Simulation summary

HISS run on Si dangling-bond defect (nearest neighbors: two O, one Si) near the Si0.75Ge0.25(110)/SiO2 interface with the Si0.75Ge0.25 epitaxially strained to Si, 1.4 Å into the amorphous SiO2 from interface 1, total charge 0, reaction: Si-Cl + H2O → Si-OH + HCl (remark: one path at one site in one model; not checked against measurements) finished: energy of the final state relative to the initial state = 0.00 eV
r2SCAN+rVV10 run on OH-terminated amorphous SiO2 (4.1 OH nm⁻²), band of the bend of OH bonded to Si (mixed with the Si-O stretch of OH bonded to Si; the 2nd highest in wavenumber of 3 such; one mode per cell) at the reacting site after the step O-H* + SiMe2(NMe2)2 → O-SiMe(NMe2)2* + CH4, 1.5 nm² cell (remark: not checked against measurements; one small patch, and a learned potential made the glass; the product may have lower forms) finished: per-cell infrared absorption intensity for light polarized normal to the surface = 4.0 km/mol
r2SCAN+rVV10//rev-vdW-DF2 run on SiH2Cl2* dissociating into SiH2Cl* and Cl* on Ru/Si-terminated RuSi (CsCl type) (110) precovered with 3.1 PF3 per square nanometre, 0.97 nm² cell (remark: not checked against measurements; it may split as it lands) finished: ΔE of reaction with adsorbates at infinite separation = 0.07 eV
GGA-PBEsol run on individual Ta atom on the (110) surface of V finished: distance to the closest V atom at the transition state for the easiest surface hop = 2.33 Å, adatom height at the transition state of the easiest hop, relative to the clean surface's outermost atom = 1.76 Å, net atomic charge from Bader analysis at the saddle of the easiest hop = -0.17 e, absolute value of the Hirshfeld-projected spin moment on the adatom, easiest-hop TS = 0.00 Bohr magnetons
PBE0-D3(BJ)//ωB97X-D3(BJ) run on intermediate of the gas-phase ligand exchange Ru(acac)3 + BH3 → RuH(acac)2 + BH2OC(CH3)(CHC(CH3)(O)), doublet, with both the old and the new bonds; acac: acetylacetonate (remark: not checked against measurements) finished: ΔH_298 with respect to the isolated reactants = -81.7 kJ/mol
r2SCAN+rVV10 run on clean Mo(100) surface after uptake of 2.5 Br atoms/nm², reaction Br(g) → Br(surface), 0.79 nm² cell (remark: this method missed its lab check; r2SCAN+rVV10's magnetism here may be an artefact) finished: average ΔE of reaction over the coverage range from zero to the present coverage = -4.45 eV
GGA-PBEsol run on substitutional Al on a Si site at the tetragonal MoSi2(110)/bcc Ta(110) coincidence interface, one solute atom per 1.06 nm², matched at 3:7 surface cells, rotated by 24.7°, Ta strained by 1.4% and -3.1% (remark: not checked against measurements; an idealized interface, with no sites tried inside the Ta) finished: energy of the solute at its most stable segregation site minus that on a substitutional site in bulk MoSi2 = 0.14 eV
PBE0-D3(BJ)/SMD//B3LYP-D4 run on reaction SiH(SiH3)2-SiH3 + OH⁻ (Si-Si cleavage, aqueous, Si cluster model), no further explicit waters, etchant at 1 mol/L, associative path (remark: this method missed its lab check; with so few waters the separated reactants lie too high, so the etchant seems too reactive) finished: Gibbs energy ΔG of the post-reactive complex relative to the reactants at infinite separation (25 °C) = -63.8 kJ/mol
r2SCAN+rVV10//rev-vdW-DF2 run on Si3H8* → SiH3SiH2SiH2* + H* over Si-terminated TaSi2(10-12) in the presence of 7.9 CH3O per nm², 1.53 nm² cell (remark: the same calculation in rev-vdW-DF2 missed its lab check on clean surfaces' barriers; the layer has a lower arrangement that the search missed; the surface itself rearranges; counts from the reactant's rearranged layer; the top may be too high, as its layer is in a higher form than the reactant's; the search may have missed a lower arrangement of the layer; may include a further rebuilding of the surface; getting through the layer probably has a higher barrier) finished: E_a,app (from the gas-phase reactant) = 0.61 eV
PBE0-D3(BJ)//ωB97X-D3(BJ) run on formation of Co(SiH2Cl)Cl3 from CoCl2 and SiH2Cl2 by gas-phase oxidative addition (remark: the same calculation in ωB97M-V missed its lab check on activation energies) finished: activation enthalpy at 298 K (from separated reactants, sextet path) = 350.8 kJ/mol
r²SCAN run on Mn in place of Sc at the Σ11 (113)[1-10] symmetric tilt boundary of an L1_2 Al3Sc bicrystal, one solute atom per 1.11 nm² (remark: not checked against measurements) finished: change in Griffith work of interfacial separation per solute atom (Rice-Wang, negative if embrittling), solute at the energetically preferred site on either fracture surface = -0.04 eV, ΔW_sep per unit area with the solute on its preferred fracture surface, at the most stable site = -0.01 J/m², FS segregation energy of the solute from a substitutional site in bulk Al3Sc, minimum-energy site on either fracture surface (negative = bound) = -0.69 eV
HSE06 run on baddeleyite (ZrO2), (v_O + Al_Zr) complex, charge 0, spin 1/2, on the O site with 3 Zr at a mean 2.09 Å, about C1 symmetry, nucleus: Zr with 7 O at 2.07 to 2.29 Å, 3.4 Å from the atom with the most spin (remark: not checked against measurements) finished: C_Q(⁹¹Zr) = -26.8 MHz, asymmetry parameter η = 0.18